Simulation summary

Within PBEsol on HSE06 geometries, a strontium-on-gallium substitution in monoclinic gallium sesquioxide (charge +2, spin 3/2, on the Ga site with 6 O at a mean 2.00 Å, about Cs symmetry, nucleus: O with 2 Ga at 1.88 to 2.04 Å and 1 Sr at 2.39 Å, with the most spin, mean of 2 alike) (remark: a lower, rearranged state exists; a state with opposed spins is lower; the ground state is unsure) is found to have a ¹⁷O Fermi contact term of -20.4 MHz, a uniaxial hyperfine constant b of the oxygen-17 nucleus (A∥ = a + 2b) of -23.5 MHz, a ¹⁷O C_Q of -6.30 MHz and a spin-up minus spin-down electron count in the atom's Voronoi cell of 0.473 electrons. the reaction Al(CH3CH(CH2)CH3)2(Cp)* → Al(CH3CH(CH2)CH3)(Cp)* + CH3CH(CH2)CH3* on Al-terminated RuAl(100) was studied in harmonic transition-state theory on r²SCAN+rVV10//rev-vdW-DF2 (remark: the same calculation in rev-vdW-DF2 missed its lab check on barriers; an adsorbate's ring lies on the surface, and has nearly left its metal), where its log10 of the forward rate constant in s⁻¹ at 200 °C equals 4.0, its log10 of the forward rate constant in s⁻¹ at 300 °C equals 5.6 and its log10 of the forward rate constant in s⁻¹ at 400 °C equals 6.6. the reaction MoO2(acac)2* → MoO2(CH3C(O)CHC(CH2)O)(acac)* + H* on Mo(321) precovered with 5.4 CH3 per nm² (1.67 nm² cell, acac: acetylacetonate) was studied in harmonic transition-state theory on rev-vdW-DF2 (remark: this method missed its lab check on clean surfaces' barriers; a stray imaginary mode, so a lower structure may lie near; the layer rearranges into a higher form than its reference, and a lower one may exist; the search may have missed a lower arrangement of the layer; may be too fast, as any rise to the separated fragments isn't counted), where its log10 of the reactive sticking probability at 300 °C, assuming no blocking by the layer equals 0.0. Within r²SCAN+rVV10, the etch step (*Ge)Si(OH)3 + HCl(g) → *GeH + SiCl(OH)3(g) (HCl breaking the last Si-Ge back bond) on H-terminated Ge(111) (one H per surface Ge atom) (in-plane cell area of 1.25 nm²) is found to have a newly formed Ge–H bond distance in the product state of 1.54 angstrom. Within rev-vdW-DF2//r²SCAN+rVV10, the etch step (*Si)(*SiH)2SiBr + Br(g) → (*SiH)2SiBr2 + *Si• (Br• breaking the Si-Si back bond) on Si(110) with one H on each top Si atom (cell area 1.25 nm²) (remark: not checked against measurements; without the halogen atom's spin-orbit coupling) is found to have an adsorption energy of the reactant in the initial state, negative when bound of -0.60 eV and a reaction energy referenced to the separated reactants of -1.08 eV. the gas-phase reaction Sc(SiH3)3 → Sc(SiH3)2 + SiH3 was studied in a collision-limit estimate on r²SCAN-D4//PBE0-D3(BJ) (remark: not checked against measurements), where its upper bound on log10(k∞/s⁻¹) at 200 °C equals -4.6, its upper bound on log10(k∞/s⁻¹) at 300 °C equals -0.7 and its upper bound on log10(k∞/s⁻¹) at 400 °C equals 2.1. Within HISS + transition-state theory with a kT/h prefactor, a regular Si-O bond near the interface of SiO₂-covered GaN(11̄00) (1.3 Å into the amorphous SiO2 from interface 1, total charge 0, reaction: Si-O + HF → Si-F + H-O) (remark: one path at one site in one model; an end point may not be fully relaxed; not checked against measurements) is found to have a log10 of the forward rate constant (s⁻¹) from the ZPE-corrected barrier at 125 °C of -9.5, a log10 of the forward rate constant (s⁻¹) from the ZPE-corrected barrier at 400 °C of -0.1, a log10 of the ZPE-corrected reverse rate constant in s⁻¹ at 125 °C of 3.7 and a log10 of the ZPE-corrected reverse rate constant in s⁻¹ at 400 °C of 7.7. Within G0W0@ωB97X-D3(BJ)//ωB97X-D3(BJ), gaseous La(CF3)2 (name: bis(trifluoromethyl)lanthanum) (remark: not checked against measurements) is found to have a vertical ionization energy from occupied level 13 (counted from the HOMO, degenerate levels as one) of 26.3 eV, a vertical ionization energy from occupied level 14 (counted from the HOMO, degenerate levels as one) of 26.6 eV, a vertical ionization energy from occupied level 15 (counted from the HOMO, degenerate levels as one) of 36.0 eV, a vertical ionization energy from occupied level 16 (counted from the HOMO, degenerate levels as one) of 37.8 eV and a vertical ionization energy from occupied level 17 (counted from the HOMO, degenerate levels as one) of 39.9 eV. Within HSE06, amorphous indium yttrium oxide (In:Y = 5:1 in atomic ratio) with interstitial hydrogen (mean over 5 sites with 3 In around the hydroxyl's O) (remark: a learned potential made the glass; not checked against measurements) is found to have a smallest single-jump barrier for the proton to move to another O, charge +1 of 0.57 eV. the gas-phase reaction MoOBr4 + NH3 → MoOBr3(NH2) + HBr was studied in transition-state theory on CCSD(T)//ωB97M-V (remark: not checked against measurements; the barrier from the reactants' complex may be much higher), where its log10 k_eff (s⁻¹) per molecule at 100 Pa co-reactant pressure and 300 °C equals -2.6 and its log10 k_eff (s⁻¹) per molecule at 100 Pa co-reactant pressure and 400 °C equals -1.9. Within PBEsol, Hf₀.₅Zr₀.₅O₂ + 6.25 at.% Ge + 6.25 at.% Ce (cation basis), orthorhombic Pbca, antipolar (zero stress, one Hf₁₄Zr₁₄Ge₂Ce₂O₆₄ special quasirandom structure (SQS)) (remark: not checked against measurements) is found to have a calculated band gap (counting any defect levels) of 1.98 eV. gaseous SeMe(NEt2) (name: (diethylamido)(methyl)selenium) was studied in ωB97X-D3(BJ), where its zero-point energy E_ZP equals 4.832 eV.